Simulation summary

Crystal & Space group & Case & Functional & Calculated energy band gap [eV] \\
\hline
Ge2 Sb1 Sc1 Se5 & #156 & freestanding sheet, 2L & LDA & 0.0 \\